First-principles data

SevenNet-0+D3(BJ) (machine-learned potential) gives γ-GaSe (-0.8% equibiaxial strain in (0001)) an E(ε) − E(0) of 0.968 meV/atom and an average in-plane stress (tensile positive) of -0.789 GPa.